Calculated properties

Calculations on Re incorporated on the Mg sublattice (Re_{Mg}) in ilmenite-type MgSiO3 (site fraction 1/14) with r2SCAN (remark: doubtful: differences from other cells or methods may come from unequal k-meshes, smearings or other settings) yield a largest spin moment on one atom of 0.596 μB.

Calculations on Ru6Pt4CuNiAl4 (I4/mmm, #139) with vdW-DF2 (remark: doubtful: it includes the strain energy of another functional's geometry) yield a formation energy of -0.12 eV/atom.

Calculations on Y incorporated on the Sc sublattice (Y_{Sc}) in ScGeSe (P4/nmm, #129) (12.5% Y-doped) with v2-sregTM (remark: doubtful) yield a density of states within about 0.4 eV of the Fermi level of 0.359 states/eV per atom.

Calculations on Ga3P2As(010) (Cc, #9) (17.5 Å thick film) with MACE-MPA-0 (machine-learned potential) yield a surface energy of 0.66 J/m2.